When a boron atom occupying a sulfur lattice site (BS) in rock-salt ScS (doped with 12.5% boron) is calculated with WC, the D(E) averaged from about 0.4 eV below to about 0.4 eV above EF is 0.390 states/eV per atom.
When an antimony atom occupying a tantalum lattice site (SbTa) in hexagonal TaNb2MoS8 in P-6m2 (substitution level 1/4) is calculated with HSE06+D3(BJ), the D(E) averaged from about 0.4 eV below to about 0.4 eV above EF is 0.203 states/eV per atom, the spin polarization around the Fermi energy is -42.42 % and the maximum atom-resolved spin moment is 0.629 Bohr magnetons.
When orthorhombic Y2AgAl8 in Cmmm is calculated with MS-PBEl, the D(E) averaged from about 0.4 eV below to about 0.4 eV above EF is 0.342 states/eV per atom.
When cubic Ti2WNi in Fm-3m is calculated with r2SCAN, the D(E) averaged from about 0.4 eV below to about 0.4 eV above EF is 0.613 states/eV per atom.
We ran r2SCAN+SOC on Zn substituting for Ga (next to 4 Cu, 9 Ga and 1 Sc) in ScCu5Ga7 in Cm (1 in 14) and found that its D(E) averaged from about 0.4 eV below to about 0.4 eV above EF is 0.243 states/eV per atom.
When monoclinic Pd3Au3InSb in Pm is calculated with r2SCAN, the D(E) averaged from about 0.4 eV below to about 0.4 eV above EF is 0.390 states/eV per atom, the Voigt–Reuss–Hill shear modulus is 21.04 GPa, the modulus of elasticity (Hill average) is 60.04 GPa, the highest Γ-point phonon frequency of the simulation cell is 156.2 cm-1, the energy relative to the composition-weighted average of Pd6InSb and Au6InSb in their P-6m2 forms is -29.12 meV/atom and the Poisson's ratio from the Hill-averaged bulk and shear moduli is 0.427.
We ran mBEEF on hexagonal Ag6InSn in P-6m2 (remark: doubtful) and found that its D(E) averaged from about 0.4 eV below to about 0.4 eV above EF is 0.252 states/eV per atom.
We ran MS-B86bl on neutral antisite arsenic on the silver sublattice (AsAg) in rhombohedral Li2CaAg2As2 in R-3m (28-site supercell) and found that its D(E) averaged from about 0.4 eV below to about 0.4 eV above EF is 0.110 states/eV per atom.
When Mn6Cu5AuGa6 in C2/m (close pair) is calculated with HSE06, the D(E) averaged from about 0.4 eV below to about 0.4 eV above EF is 0.312 states/eV per atom, the spin polarization around the Fermi energy is -49.23 %, the net spin magnetization integrated over the cell is 45.87 Bohr magnetons and the maximum atom-resolved spin moment is 4.104 Bohr magnetons.
When a neutral missing antimony atom (VSb) (next to 3 Al and 1 Ga) in trigonal Ga3AlP2Sb2 in P3m1 (32-site supercell) is calculated with LDA, the D(E) averaged from about 0.4 eV below to about 0.4 eV above EF is 0.159 states/eV per atom.
We ran WC on tetragonal Rb2TiF5 in P4/mmm and found that its D(E) averaged from about 0.4 eV below to about 0.4 eV above EF is 0.326 states/eV per atom, its spin polarization around the Fermi energy is 99.48 % and its maximum atom-resolved spin moment is 0.887 Bohr magnetons.
We ran PBEsol on a zirconium atom occupying an yttrium lattice site (ZrY) in cubic Y2IrNi in Fm-3m (substitution level 1/16) and found that its D(E) averaged from about 0.4 eV below to about 0.4 eV above EF is 0.561 states/eV per atom.
We ran HSE06 on tetragonal AgCu2SbTe4 in I-42m and found that its D(E) averaged from about 0.4 eV below to about 0.4 eV above EF is 0.102 states/eV per atom.
When cubic MgScNiCu in F-43m is calculated with HSE06, the D(E) averaged from about 0.4 eV below to about 0.4 eV above EF is 0.523 states/eV per atom.
We ran vdW-DF3-opt1 on Ca2MgPt4Ge3 in C222 (remark: doubtful: the cells may differ in a second way, such as a distortion that only some of them made, so their differences needn't come from the stated change) and found that its D(E) averaged from about 0.4 eV below to about 0.4 eV above EF is 0.508 states/eV per atom.
We ran LDA on orthorhombic Ba2Ag3In4Ga in C222 and found that its D(E) averaged from about 0.4 eV below to about 0.4 eV above EF is 0.554 states/eV per atom.
When triclinic Ta4Pt in P-1 is calculated with rev-vdW-DF2, the D(E) averaged from about 0.4 eV below to about 0.4 eV above EF is 0.773 states/eV per atom.
We ran rVV10 on monoclinic Cu2Te in C2/m and found that its D(E) averaged from about 0.4 eV below to about 0.4 eV above EF is 0.267 states/eV per atom.
When an aluminum atom occupying a germanium lattice site (AlGe) (5-fold site) in tetragonal CaZn4Ge3 in P4/mmm (substitution level 1/12) is calculated with HSE06, the D(E) averaged from about 0.4 eV below to about 0.4 eV above EF is 0.153 states/eV per atom.
We ran HSEsol on a hafnium atom occupying a titanium lattice site (HfTi) (next to 4 Ga and 8 Ti) in orthorhombic Ti2Ga in Cmcm (substitution level 1/24) and found that its D(E) averaged from about 0.4 eV below to about 0.4 eV above EF is 0.606 states/eV per atom.
When a neutral interstitial hydrogen atom (H_i) in hexagonal Ti6TaAlC4 in P-6m2 (48-site supercell) is calculated with HSE12s, the D(E) averaged from about 0.4 eV below to about 0.4 eV above EF is 0.362 states/eV per atom.
We ran r2SCAN+D3(BJ) on tetragonal Zr4GaSi in I422 and found that its D(E) averaged from about 0.4 eV below to about 0.4 eV above EF is 0.757 states/eV per atom.
When a neutral missing zinc atom (VZn) in tetragonal Mg3La4Zn in P4/mmm (32-site supercell) is calculated with r2SCAN+SOC, the D(E) averaged from about 0.4 eV below to about 0.4 eV above EF is 0.992 states/eV per atom.
When tetragonal Cr5B2Ge in I4/mcm is calculated with MS-B86bl, the D(E) averaged from about 0.4 eV below to about 0.4 eV above EF is 0.955 states/eV per atom.